DFT results

GeSi3 (space group P3m1), neutral Si vacancy (site 9 of 9), 36-atom cell, Si-rich; DFT-PBE (remark: doubtful: it includes the strain energy of another functional's geometry); formation enthalpy 2.37 eV
In4TeSe2S (space group Pm); PET-OMat-S+D3(BJ) (machine-learned potential); lowest zone-center optical phonon frequency (negative if imaginary) 34.14 cm^-1
B2AlSb3 (space group Cm), Zn substituting for B, 1 in 10; DFT-PBEsol; calculated largest energy gap near the Fermi level 0.233 eV; calculated electronic gap between occupied and empty levels 0.000 eV
FeSi-type AlPt; optB86b-vdW (remark: doubtful); density of states within about 0.4 eV of the Fermi energy 0.184 states/eV per atom
Cd3PbSe4 (space group Pm-3m); DFT-PBE; Debye temperature Θ_D from the average sound velocity 217.1 K
CoSi2, (111)-oriented film, approximately 12 Å thick, with Ta on the outermost Si sites; DFT-PBEsol; density of states within about 0.2 eV of the Fermi energy 0.343 states/eV per atom
Hf2CO (space group R-3m), nitrogen-on-carbon substitution (NC), 25% N doping; DFT (LDA); density of states within about 0.4 eV of the Fermi energy 0.265 states/eV per atom
Ti2ZrPb3O9 (space group P4mm), neutral oxygen vacancy defect (VO) (site 1 of 6), 30-atom cell, chemical potentials of the pure elements; DFT-PBE; formation enthalpy 5.18 eV
GaBNP (space group Pmn2_1); DFT (LDA); calculated largest energy gap near the Fermi level 0.943 eV; calculated electronic gap between occupied and empty levels 0.943 eV
InAlSb2 (space group P-4m2), Te substituting for Sb, 1 in 16; DFT-r2SCAN; substitution energy E_sub 0.52 eV
In3ScO6 (space group R3), tin-on-scandium substitution (SnSc), site fraction 1/4; DFT-PBEsol (remark: doubtful); substitution energy E_sub 5.27 eV
Hg3SeTe2 (space group P3m1), (11-20) surface, 4.5 Å film; PET-OMat-S (machine-learned potential); γ_surf 0.06 J/m2
Sc2Ge2S5 (space group P-3m1), atomically thin sheet, 1-layer-thick film; PET-OMat-S (machine-learned potential) (remark: doubtful: it includes the strain energy of another functional's geometry); E_f -1.10 eV per atom
PrH3O3 (space group P6_3/m), (0001)-oriented surface, d_slab = 3.7 Å; DFT-r2SCAN; largest on-site spin moment 1.860 Bohr magnetons
Si5C (space group I-4m2), (100)-oriented surface, H-terminated 7.1 Å slab; DFT-PBEsol; IP 4.03 eV
rock-salt NaCl (space group Fm-3m), (110)-oriented surface, d_slab = 11.9 Å; PBE+D3; IP 6.24 eV; vs lab value: NaCl (Fm-3m): ionisation energy 8.54 eV (photoelectric threshold)